compound & symmetry & case & theory & remark & surface energy [J m⁻²] \\
\hline
orthorhombic SrCuO$_{2}$ & - & (100) surface plane, 5.4 Å film & DFT-PBEsol & - & 1.10 \\
Ni2AgSn & Ama2 & (100) surface, 6.6 Å film & DFT (LDA) & doubtful: it includes the strain energy of another functional's geometry & 1.32 \\